Simulation summary

[HSE06@PBE] 8H-zinc sulphide, -2% biaxial strain in the (0001) plane: calculated min. direct gap = 3.223 eV [experiment: unstrained ZnS (8H, P63mc): band gap = 3.83 eV]
[HSE06@PBE] tetragonal lithium orthothiophosphate (space group I4̄2m, tetragonal), -1% uniaxial strain along [110]: calculated min. direct gap = 4.013 eV
[HSE06@PBE] BiSbSe₂Te, ultrathin sheet: calculated min. direct gap = 1.723 eV
[PBE+D3(BJ)] hexagonal K₆PAs (space group P6̄m2, hexagonal): calculated min. direct gap = 0.345 eV